At the DFT (r2SCAN) level, BaSr4Au2O8 (space group I4/mmm) (remark: without LO-TO splitting) shows an ω_max(Γ) of 602 cm-1.

At the DFT (r2SCAN) level, Zn2B2O5 (space group P-1) (remark: without LO-TO splitting) shows an ω_max(Γ) of 1456 cm-1.

At the DFT (r2SCAN) level, NaSn2(AsO4)3 (space group R-3c) (remark: has imaginary modes; without LO-TO splitting) shows an ω_max(Γ) of 1010 cm-1.

At the r2SCAN+U level, MnTi2GeO6 (space group R3) (remark: without LO-TO splitting) shows an ω_max(Γ) of 673 cm-1.

According to DFT (r2SCAN), ordered CaSe0.5S0.5 (space group R-3m) (remark: without LO-TO splitting) has an ω_max(Γ) of 267 cm-1.

According to r2SCAN+U, manganese(II) phosphate fluoride (space group C2/c) (remark: without LO-TO splitting) has an ω_max(Γ) of 1114 cm-1.

According to r2SCAN+U, BaCo2Sn2O7 (space group C2/m) (remark: without LO-TO splitting) has an ω_max(Γ) of 737 cm-1.

At the DFT (r2SCAN) level, ZnSiO3 (space group Ibam) (remark: without LO-TO splitting) shows an ω_max(Γ) of 1091 cm-1.

According to DFT (r2SCAN), fluor-topaz (Al2SiO4F2) (remark: without LO-TO splitting) has an ω_max(Γ) of 1012 cm-1.

According to r2SCAN+rVV10, BOS (space group P1) (remark: without LO-TO splitting) has an ω_max(Γ) of 1356 cm-1.

According to r2SCAN+U, BaMnP2O7 (space group P-1) (remark: without LO-TO splitting) has an ω_max(Γ) of 1204 cm-1.

At the DFT (r2SCAN) level, Zr3Pt4Sb4 (space group I-42m) (remark: without LO-TO splitting) shows an ω_max(Γ) of 232 cm-1.

According to DFT (r2SCAN), CaMgIn2 (space group Fm-3m) (remark: without LO-TO splitting) has an ω_max(Γ) of 183 cm-1.

According to DFT (r2SCAN), A15 Nb3Bi (remark: without LO-TO splitting) has an ω_max(Γ) of 216 cm-1.

According to DFT (r2SCAN), CFTSe (space group I-42m) (remark: without LO-TO splitting) has an ω_max(Γ) of 239 cm-1.

At the DFT (r2SCAN) level, scheelite-type NaTcO4 (space group I41/a) (remark: without LO-TO splitting) shows an ω_max(Γ) of 941 cm-1.